K2AgAuTe2 (P-6m2), (11-20) surface, 7.0 Å film
functional: r2SCAN meta-GGA
EA: 2.85 eV

Ni₂SbTe₃ (P3̄m1), substitutional gallium impurity at the nickel site (GaNi) (next to 6 Te), on 1 of 12 sublattice sites
functional: r2SCAN meta-GGA
DOS within ~0.4 eV of EF: 0.479 states/eV per atom

YScSb₂, (001)-oriented film, approximately 8 Å thick, {110} in cubic notation, with bismuth replacing the outermost antimony
functional: PBEsol+SOC
work function φ: 3.91 eV

NbW₃Se₇Te (P3m1)
functional: rev-vdW-DF2
DOS within ~0.4 eV of EF: 0.272 states/eV per atom